* SrAuBi2 intermetallic (space group P4/nmm), (100) surface plane, 9.5 Å thin film: r2SCAN+SOC D(E) averaged from about 0.2 eV below to about 0.2 eV above EF 0.524 states/eV per atom
* Mg3BN3 (space group P4/mmm), neutral magnesium vacancy (5-fold site), 56 atoms per supercell: DFT-LDA calculated max. energy gap near EF 0.775 eV, calculated energy gap between occupied and unoccupied states 0.000 eV
* rock-salt InSe: BEEF-vdW D(E) averaged from about 0.4 eV below to about 0.4 eV above EF 0.479 states/eV per atom
* Y4TeSe2 (space group R-3m), neutral selenium self-interstitial, 28 atoms per supercell: HSE06 hybrid DFT D(E) averaged from about 0.4 eV below to about 0.4 eV above EF 0.386 states/eV per atom